According to r2SCAN molecular dynamics, one impact of a neutral 25 eV Ar atom on fluorinated m-HfO₂(1̄11) slab with F coverage of 18.3 nm⁻² (incident at 30° from the normal, on a line that passes 1.72 Å from F 1.0 Å above the top and 1.09 Å from Hf 0.5 Å below the top, slab at 0 K, depths below the host's highest atom, negative above it) (remark: one trajectory, not a mean) has a slab KE at t = 227.5 fs of 7.05 eV. According to r2SCAN molecular dynamics, one impact of a neutral 50 eV Ar atom on bare (0001) surface of β-Si₃N₄ in a reconstructed form (incident along the normal, aimed at a point 0.1 Å from the middle of the widest gap between the top atoms, on a line that passes 0.24 Å from N 1.7 Å below the top and 1.54 Å from Si 1.9 Å below the top, slab at 0 K, depths below the host's highest atom, negative above it) (remark: one trajectory, not a mean) has a slab KE at t = 0.8 fs of 0.00 eV, a slab KE at t = 5 fs of 0.00 eV, a slab KE at t = 9.2 fs of 0.05 eV, a slab KE at t = 13.7 fs of 2.02 eV, a slab KE at t = 19.3 fs of 11.24 eV and a slab KE at t = 27.8 fs of 20.12 eV.